First-principles data

[r2SCAN+rVV10] slab model of the cubic ZrO2 (111) surface (Fm-3m, free-standing, 5 cation layers), surface loading of 2 H2O for every 45 Å² of each face (remark: not checked against measurements; the film left that phase as it relaxed, and what it became depends on the search): surface excess energy per unit area relative to the parent crystal and gaseous H2O at 0 K, averaged over both sides = 0.112 J m-2, E_rel w.r.t. monoclinic P21/c bulk and H2O(g) at 0 K = 169.3 meV per cation
[r2SCAN on r2SCAN+rVV10 geometries] Pca2_1 Hf0.5Zr0.5O2 (001) slab in vacuum (7 cation layers), polarization axis c, Hf/Zr/Hf/Zr plane sequence, bare slab, positive and negative faces refer to the as-cut polarization (remark: not checked against measurements; the film left that phase as it relaxed, and what it became depends on the search): surface excess energy per unit area relative to the parent crystal, averaged over both sides = 1.469 J m-2, vacuum level of the positively polarized surface relative to the negatively polarized surface = 0.07 eV
[r2SCAN+rVV10] a free-standing (0001) film of 6 cation layers cut from wurtzite (P63mc) GaN, 2×2 cell, with 1 × (NH2⁻ added on the positive face and H⁺ added on the negative face) per 35 Å² cell (remark: not checked against measurements; unsure, as the film's gap is nearly or fully closed in r2SCAN+rVV10; without spin, though a triplet is lower in r2SCAN+rVV10; includes the effect of the field from its faces' net charge; it may have no barrier to the lower form; only metastable): surface excess energy per unit area relative to the parent crystal and gaseous NH3 at 0 K, averaged over both sides = 2.359 J m-2, ΔE vs. bulk WZ (P63mc) + free NH3 at 0 K = 431.1 meV per cation, ΔE_rxn per pair of charges added to the faces (clean-slab reference, NH3 consumed, exothermic if negative) = -5.031 eV, relative energy (vs. this slab's lowest-energy structure found) = 52 meV per cation